## c-silicon, substitutional silver neighboring a hydrogen interstitial defect, charge +1, spin 1/2, about C1 symmetry, nucleus: Si with 4 Si at 2.33 to 2.36 Å, 6.14 Å from the atom with the most spin
DD-PBE0 on HSE06 geometries results
remark: the isotropic part lacks core polarization
isotropic ²⁹Si hyperfine coupling a: -7.11 MHz
axial ²⁹Si hyperfine coupling b (A∥ = a + 2b): -3.97 MHz